Computed values

V<sub>2</sub>AlC (vanadium aluminum carbide) (P6<sub>3</sub>/mmc, no. 194), B bound to the C vacancy, B coordinated by 6 V by DFT-r2SCAN => minimum B-V distance 2.05 angstrom, off-centre distance of boron from the closest ideal carbon site (vacated) 0.00 angstrom